Computed values

crystal; space group; case; functional; remark; E_form [eV/atom]
SnGe₃Se₂Te₂; R3m, No. 160; -; DFT-HSE06; doubtful: it includes the strain energy of another functional's geometry; -0.16
PtNiAl₂; I4̄m2, No. 119; -; SevenNet-l3i5 (machine-learned potential); -; -0.77
RhPt₂Cu; Pmmm, No. 47; -; DFT-PBEsol; -; -0.05
MgPb₄Se₅; R3m, No. 160; -; PET-MAD-S 1.6 (machine-learned potential); -; -0.67
B₆PAs₃Sb₂; P3m1, No. 156; -; PET-OMat-S (machine-learned potential); -; 0.16
Ta₂W₃Mn; R3̄m, No. 166; -; MACE-MPA-0 (machine-learned potential); -; -0.05
Fr₂Li₃Br₅; C2/m, No. 12; -; DFT-PBEsol; -; -1.73
Cd₂PCl₂; C2/m, No. 12; -; DFT-r2SCAN; -; -0.88
YAuOSe; Cmme; -; DFT-r2SCAN; -; -2.12
CaInO2I; C2/m; -; MACE-MPA-0 (machine-learned potential); -; -2.03
Ti₂Zn; P6̄2m, No. 189; -; DFT-r2SCAN; -; 0.00
TlInBi₂S₄; R3̄m, No. 166; 1 + 1 superlattice; AM05; -; -0.47
Na2HfF6; P-62m; -; DFT-r2SCAN; -; -3.64
Ga₃BAs₂Sb₂; Pmm2, No. 25; -; DFT-PBEsol; -; 0.04
Mg4Zn2GeO8; I4/mmm; -; DFT-r2SCAN; -; -2.39
Cu₂TeBr₆; R3̄, No. 148; -; HSE06+D3(BJ); -; -0.55
InAl₄P₃As₂; Imm2, No. 44; -; SevenNet-l3i5 (machine-learned potential); -; -0.51
Ba₂Ca₃Ge; R3̄m, No. 166; -; SCAN+rVV10; -; -0.10
BaInPdCd; R3m, No. 160; -; MACE-MPA-0 (machine-learned potential); -; -0.47
Ag2AlGaS3Te; P1; -; DFT-r2SCAN; -; -0.67
Sc₃Ir₂Cu; P4/mmm, No. 123; -; DFT-PBEsol; -; -0.77
HfV₂N; P4/nmm, No. 129; -; AM05; doubtful: it includes the strain energy of another functional's geometry; -0.90
Ba2Co3IrAs4; C222; -; DFT-HSE06; doubtful; -0.70
Mg₄GeSe₃S₂; Cm, No. 8; -; DFT-r2SCAN; -; -1.24